formula & space group & case & theory & remark & result \\
\hline
monoclinic HfInC$_2$ & P2/m & - & rev-vdW-DF2 & - & DOS within ~0.4 eV of E$_F$ 0.441 states/eV per atom \\
Pt7PdGeSi7 & Pm & neutral Pt vacancy (site 5 of 7), 32-atom cell & DFT (r2SCAN) & - & DOS within ~0.4 eV of E$_F$ 0.233 states/eV per atom \\
trigonal CSi$_5$ & P3m1 & As replacing Si (site 2 of 5), 1 out of 20 & GFN1-xTB (tight binding) & - & DOS within ~0.4 eV of E$_F$ 0.182 states/eV per atom \\
monoclinic YB$_2$C$_2$ & C2/m & - & DFT (r2SCAN) & - & DOS within ~0.4 eV of E$_F$ 0.166 states/eV per atom \\
W3Au & Fm-3m & - & WC & - & DOS within ~0.4 eV of E$_F$ 1.031 states/eV per atom \\
orthorhombic WSnTe$_4$ & Imma & - & r2SCAN+rVV10 & - & DOS within ~0.4 eV of E$_F$ 0.488 states/eV per atom \\
orthorhombic Hf$_3$MoN$_4$ & Pmn2$_1$ & - & rVV10 & - & DOS within ~0.4 eV of E$_F$ 0.385 states/eV per atom \\
tetragonal CuPt & P4/mmm & - & r2SCAN+rVV10 & doubtful & DOS within ~0.4 eV of E$_F$ 0.710 states/eV per atom \\
trigonal Ti$_3$SnS$_8$ & P-3m1 & neutral Sn-on-S antisite defect (next to 3 Ti), supercell of 36 atoms & GFN1-xTB (tight binding) & doubtful: it relaxed to a cell whose proportions differ from the given one's by over 8% & DOS within ~0.4 eV of E$_F$ 0.583 states/eV per atom \\
HfTi2Nb3C6 & C2/m & - & DFT-PBEsol & - & DOS within ~0.4 eV of E$_F$ 0.305 states/eV per atom \\
cubic YIn$_3$N$_4$ & Pm-3m & C replacing N (next to 6 In), 25% C substitution & DFT-PBE & - & DOS within ~0.4 eV of E$_F$ 0.380 states/eV per atom \\
Pt2Ni6GeSi3 & Pm & - & rev-vdW-DF2 & - & DOS within ~0.4 eV of E$_F$ 0.382 states/eV per atom \\
C14 TaCo$_2$ & - & Fe replacing Co (site 2 of 2), 12.5% Fe substitution & DFT-PBE & - & DOS within ~0.4 eV of E$_F$ 1.315 states/eV per atom; spin polarisation in the vicinity of the Fermi level -2.22 %; net spin magnetization integrated over the cell 1.849 Bohr magnetons; maximum local spin moment 1.043 Bohr magnetons \\
orthorhombic Ni$_2$GeSi & Pmm2 & - & DFT (r2SCAN) & - & DOS within ~0.4 eV of E$_F$ 0.283 states/eV per atom \\
TaWS4 & P-3m1 & As substituting for S (site 4 of 4), 4.17% As & r2SCAN+D3(BJ) & - & DOS within ~0.4 eV of E$_F$ 0.326 states/eV per atom \\
orthorhombic TaNbW$_2$S$_8$ & Imm2 & - & GFN1-xTB (tight binding) & - & DOS within ~0.4 eV of E$_F$ 0.450 states/eV per atom \\
monoclinic W$_2$GeSi$_3$ & P2/m & - & revTPSS & - & DOS within ~0.4 eV of E$_F$ 0.148 states/eV per atom \\
trigonal NbMoSe$_2$Te$_2$ & P3m1 & Fe replacing Mo, 1 out of 4 & DFT-PBE & - & DOS within ~0.4 eV of E$_F$ 0.624 states/eV per atom; net spin magnetization integrated over the cell 0.000 Bohr magnetons; maximum local spin moment 0.000 Bohr magnetons \\
orthorhombic LiAuCu & Imma & Al replacing Li, 25% Al substitution & DFT-PBE & - & DOS within ~0.4 eV of E$_F$ 0.330 states/eV per atom \\
MnP-type NiSi & Pnma & Ga replacing Si, 25% Ga-doped, under -0.5% (001) epitaxial strain & WC & - & DOS within ~0.4 eV of E$_F$ 0.265 states/eV per atom \\
hexagonal Ti$_3$V$_2$Si$_3$ & P6$_3$/mcm & - & rSCAN & doubtful: the average over energy may be far from the value at the Fermi level itself, and can even change the other way & DOS within ~0.4 eV of E$_F$ 0.623 states/eV per atom \\
Ti & Fm-3m & - & revPBE & - & DOS within ~0.4 eV of E$_F$ 1.622 states/eV per atom \\
tetragonal Ti$_2$Ag & I4/mmm & Mg replacing Ag, 1 out of 9 & DFT (LDA) & - & DOS within ~0.4 eV of E$_F$ 0.838 states/eV per atom \\
rhombohedral HfZr$_4$Se$_{10}$ & R-3m & neutral vacant Se site (site 5 of 5), supercell of 45 atoms & GFN1-xTB (tight binding) & - & DOS within ~0.4 eV of E$_F$ 1.034 states/eV per atom \\
trigonal Ti$_3$Co$_3$Ge$_2$Si & P3 & Sb replacing Ge (next to 3 Co and 6 Ti), 1 out of 6 & DFT (LDA) & - & DOS within ~0.4 eV of E$_F$ 0.786 states/eV per atom \\
tetragonal HfTiN$_2$ & P4/mmm & C replacing N (next to 4 Hf and 2 Ti), 1 out of 16 & DFT-PBE & - & DOS within ~0.4 eV of E$_F$ 0.405 states/eV per atom \\
trigonal NbW$_3$S$_4$Se$_4$ & P3m1 & - & PBE+D3(BJ) & - & DOS within ~0.4 eV of E$_F$ 0.211 states/eV per atom \\
hexagonal TaNbCN & P6$_3$mc & neutral C-on-N antisite defect, 32-atom simulation cell, -0.8% equibiaxial strain parallel to (0001) & DFT-PBEsol & doubtful: the average over energy may be far from the value at the Fermi level itself, and can even change the other way & DOS within ~0.4 eV of E$_F$ 0.291 states/eV per atom \\
hexagonal TaWS$_2$Se$_2$ & P-6m2 & neutral vacant W site, supercell of 24 atoms & PBE+D3(BJ) & - & DOS within ~0.4 eV of E$_F$ 0.694 states/eV per atom \\
rhombohedral SnP$_3$ & R-3m & neutral vacant Sn site, supercell of 32 atoms & DFT-PBEsol & doubtful: the average over energy may be far from the value at the Fermi level itself, and can even change the other way & DOS within ~0.4 eV of E$_F$ 0.203 states/eV per atom \\
Si2GeC & P-4m2 & neutral H interstitial, 32-atom cell & DFT-PBE & - & DOS within ~0.4 eV of E$_F$ 0.214 states/eV per atom \\
tetragonal Ag$_2$NiSn & P4/nmm & - & WC & - & DOS within ~0.4 eV of E$_F$ 0.457 states/eV per atom \\